{"compound": "NbPS", "space_group": "Immm", "method": "PBEsol", "ρ [g/cc]": 5.477, "average nearest-neighbor distance ⟨dNN⟩ [Å]": 2.450, "average nearest-neighbor distance around S (CN = 4) [Å]": 2.569, "experimental value": "density 5.29 g/cm³ (powder)"}